Simulation summary

At the GGA-PBEsol level, randomly placed interstitial O atoms in Co$_2$Si [Pnma] (3.1 per 100 lattice sites, begun with parallel moments) (remark: any ferromagnetism of this host is weak, and may not be real) shows a mean absolute local magnetic moment of 0.27 Bohr magnetons and a largest local magnetic moment magnitude of 1.03 Bohr magnetons.
At the GGA-PBEsol level, randomly placed Nb atoms on Al sites in NiAl [Pm-3m] (2.8 per 100 lattice sites, or 6% of the Al sites, begun with parallel moments) shows a mean absolute local magnetic moment of 0.00 Bohr magnetons and a largest local magnetic moment magnitude of 0.07 Bohr magnetons.
According to GGA-PBEsol, randomly placed interstitial O atoms in CoSi [P2$_1$3] (6.2 per 100 lattice sites, begun with parallel moments) has a mean absolute local magnetic moment of 0.01 Bohr magnetons and a largest local magnetic moment magnitude of 0.44 Bohr magnetons.
According to GGA-PBEsol, amorphous V$_3$Si (a-V$_3$Si) (melt-quenched, begun with parallel moments) (remark: a learned potential made the glass) has an average absolute atomic magnetic moment of 0.00 Bohr magnetons and a largest atomic moment (magnitude) of 0.00 Bohr magnetons.
According to r2SCAN on PBEsol geometries, randomly placed V atoms on Ni sites in NiSi [Pnma] (3.1 per 100 lattice sites, or 6% of the Ni sites, begun with parallel moments) (remark: this functional tends to overestimate metals' moments) has a mean absolute local magnetic moment of 0.02 Bohr magnetons and a largest local magnetic moment magnitude of 0.89 Bohr magnetons.
According to LDA on PBEsol geometries, antisite disorder in ScAl [Pm$\bar{3}$m] (long-range order parameter 0.75, where 1 is ordered and 0 random, begun with parallel moments) (remark: relaxed without spin) has a mean absolute local magnetic moment of 0.00 Bohr magnetons and a largest local magnetic moment magnitude of 0.00 Bohr magnetons.